Q: What does SCAN+rVV10 give for WYF6 [Fm-3m] (biaxial ε_∥ = +0.5%, (001) plane)?
A: The density of states within about 0.2 eV of the Fermi level is 1.718 states/eV per atom.

Task: estimate the rSCAN result for AlBaBr6 [Fm-3m].
Answer: density of states within about 0.2 eV of the Fermi level 1.343 states/eV per atom

Q: What does HSE12 give for Al2NbZr3C2 [P3m1] (fixed Zr3NbIn2C2 cell)?
A: The density of states within about 0.2 eV of the Fermi level is 0.232 states/eV per atom.

Q: What does GGA-PBEsol give for GaAlHf6N [F-43m]?
A: The density of states within about 0.2 eV of the Fermi level is 0.887 states/eV per atom.

Task: estimate the r2SCAN+rVV10 result for TaHfS2Se2 [P-3m1].
Answer: density of states within about 0.2 eV of the Fermi level 0.397 states/eV per atom, shear modulus (Hill average) 28.28 GPa, Young's modulus (Hill average) 68.71 GPa, elastic constant C11 145.9 GPa, elastic constant C12 30.52 GPa and elastic constant C13 9.19 GPa

Q: What does optB86b-vdW give for GaAgLa2 [Fm-3m] (fixed La2AgSi cell)?
A: The density of states within about 0.2 eV of the Fermi level is 1.090 states/eV per atom and the mean Fermi velocity is 2.851 10⁵ m/s.

Task: estimate the r2SCAN meta-GGA result for Pb4AgAuNi2 [P2/m] (remark: doubtful).
Answer: density of states within about 0.2 eV of the Fermi level 0.572 states/eV per atom

Task: estimate the GGA-PBEsol result for GaBiTe3 [R3m] (fixed BiSbTe3 cell) (remark: doubtful: it relaxed to a cell whose proportions differ from the given one's by over 8%).
Answer: density of states within about 0.2 eV of the Fermi level 0.659 states/eV per atom

Task: estimate the r2SCAN meta-GGA result for Ga2In2Sb3As [R3m].
Answer: density of states within about 0.2 eV of the Fermi level 0.054 states/eV per atom

Task: estimate the GGA-PBEsol result for WTa2SiC4 [P3m1] (+2.25% biaxial strain parallel to (0001), zero out-of-plane strain).
Answer: density of states within about 0.2 eV of the Fermi level 0.512 states/eV per atom, energy relative to the unstrained cell 16.77 meV/atom and mean in-plane stress, positive in tension 9.604 GPa

Task: estimate the PBEsol+SOC result for Pt6CaB2 [P6/mmm] (under an applied pressure of 1.5 GPa).
Answer: density of states within about 0.2 eV of the Fermi level 0.309 states/eV per atom

Q: What does LDA (VWN) give for Hf4NbC4 [I4/m] (-3% biaxial strain in the (001) plane)?
A: The density of states within about 0.2 eV of the Fermi level is 0.452 states/eV per atom.